formula & symmetry & case & theory & remark & substitution energy E$_{sub}$ [eV] \\
\hline
L10 manganese aluminum & - & aluminum-site scandium, 1 in every 16 substituted & PBEsol & - & 0.76 \\
PtPd4InGe & P4/mmm & Ag substituting for Pt, 1 in 4 & r2SCAN & - & 0.12 \\
dicobalt boride & I4/mcm, no. 140 & cobalt-site scandium, 1 in every 16 substituted & OFR2 & doubtful: it includes the strain energy of another functional's geometry & 0.03 \\
ZrNiCuAl & F-43m & Ga substituting for Al, 1 in 8 & TM & doubtful: it includes the strain energy of another functional's geometry & 0.02 \\
Fe2 N1 Ni1 Pt1 & P4/mmm, no. 123 & Co_Fe defect, 1/12 substitution & BEEF-vdW & doubtful: it includes the strain energy of another functional's geometry & 0.33 \\
Ca2Al2O5 & Ima2 & Ag substituting for Ca, 1 in 8 & r2SCAN & - & 7.24 \\
ordered PtSSe$_{0.5}$Te$_{0.5}$ & P3m1, no. 156 & tellurium-site chlorine (site 2 of 2), 1 in every 6 substituted & r2SCAN+D3(BJ) & - & 0.00 \\
HfZr$_{3}$O & R$\bar{3}$m, no. 166 & oxygen-site selenium, 1 in every 7 substituted & r2SCAN & doubtful & 4.49 \\
BaMg2AgGe & I4mm & Si substituting for Ge, 1 in 5 & r2SCAN & - & 0.45 \\
Ge & P43212 & Pd substituting for Ge (site 1 of 2), 1 in 48 & r2SCAN+SOC & doubtful: it includes the strain energy of another functional's geometry & 0.85 \\
Sc3Sb2Te & C2/m & Sn substituting for Sb, 1 in 10 & HSE06 & - & 0.79 \\
V$_{4}$CP$_{2}$N & P$\bar{3}$m1, no. 164 & nitrogen-site sulfur, 1 in every 4 substituted & HSE06 & - & 0.83 \\
Ga$_{4}$NP$_{3}$ & R3m, no. 160 & phosphorus-site antimony (site 2 of 3), 1 in every 12 substituted & vdW-DF-C09 & doubtful: it includes the strain energy of another functional's geometry & 1.50 \\
IrP2 & P21/c & Ru substituting for Ir, 1 in 12 & PBEsol & - & 0.86 \\
Mg$_{3}$MnN$_{3}$ & Cmcm, no. 63 & nitrogen-site phosphorus (6-fold site), 1 in every 12 substituted & r2SCAN & - & 2.64 \\
SrRh2P2 & P3221 & Ir substituting for Rh (site 2 of 2), 1 in 12 & LDA & doubtful: it includes the strain energy of another functional's geometry & 0.21 \\
rock-salt strontia & - & strontium-site calcium, 1 in every 16 substituted & r2SCAN & - & -0.24 \\
ZrNiZn$_{3}$ & P$\bar{1}$, no. 2 & zinc-site cadmium (6-fold site), 1 in every 18 substituted & PET-OMAD-S (machine-learned potential) & - & 0.39 \\
L12 AuCu$_{3}$ & - & gold-site germanium, 1 in every 8 substituted & r2SCAN & - & 0.40 \\
Ta$_{2}$PdSe$_{6}$ & C2/m, no. 12 & selenium-site bismuth (site 2 of 3), 1 in every 18 substituted & r2SCAN+D3(BJ) & - & 2.12 \\
Rb$_{2}$SrSn$_{2}$Se$_{4}$ & C2/m, no. 12 & selenium-site phosphorus (7-fold site), 1 in every 12 substituted & HSE06 & - & 2.42 \\
β-GaS & P63/mmc & Mn substituting for Ga, 1 in 16 & r2SCAN+rVV10 & - & 0.68 \\
ZrSn$_{4}$S$_{10}$ & - & sulfur-site chlorine (site 2 of 5) in a sheet, 1 in every 20 substituted & HSE06 & doubtful: it includes the strain energy of another functional's geometry & -0.44 \\
In5AlAs2Sb4 & P1 & Te substituting for Sb (site 2 of 4), 1 in 12 & PBEsol & doubtful: the k-mesh, or the interpolation on it, may be too coarse & -0.20 \\
Ti3VCN3 & R3m & P substituting for N (site 2 of 3), 1 in 12 & r2SCAN & - & 3.28 \\
ZrSn$_{3}$S$_{4}$Se$_{4}$ & C2/m, no. 12 & sulfur-site bromine (next to 2 Sn and 1 Zr), 1 in every 8 substituted & r2SCAN+SOC & doubtful: it includes the strain energy of another functional's geometry & -0.49 \\
Ca2Co3O8 & C2/m & Cl substituting for O (site 1 of 3), 1 in 16 & BEEF-vdW & doubtful: it includes the strain energy of another functional's geometry & 1.48 \\
TiPdGe & P31m, no. 157 & palladium-site silicon, 1 in every 9 substituted & PBEsol & - & 1.45 \\
Au$_{2}$In$_{2}$SnSb & P$\bar{4}$m2, no. 115 & antimony-site germanium, 1 in every 4 substituted & HSE06 & - & 0.22 \\
Ag5Al7 & Pm & Au substituting for Ag (site 1 of 4), 1 in 10 & SevenNet-l3i5 (machine-learned potential) & - & -0.41 \\
beta-molybdenum diboride & R$\bar{3}$m, no. 166 & molybdenum-site zinc, 1 in every 8 substituted & PBEsol & - & 2.98 \\
La$_{2}$BiSbTe$_{2}$ & P$\bar{4}$m2, no. 115 & bismuth-site lead, 1 in every 4 substituted & r2SCAN+rVV10 & - & 0.57 \\